Computed values

compound  space group  theory  unscreened Drude plasma energy [eV]  smallest eigenvalue of the unscreened plasma frequency tensor [eV]  position of the lowest plasmon resonance [eV]  Q_LSP (−ε′/ε″) at 633 nm  solar absorptance of an opaque sample [%]  T_vis of a 10 nm film [%]
CoNi  No. 166  r²SCAN  7.06  6.58  11.82  0.55  27  19
Ag3In2Zn  No. 15  r²SCAN  5.94  5.57  9.97  0.82  23  15
Cu2Sc6Zn  No. 71  r²SCAN  1.59  1.45  13.18  0.35  42  32
Ga3Sn5  Cmmm  r²SCAN  10.07  9.77  13.39  1.2  12  9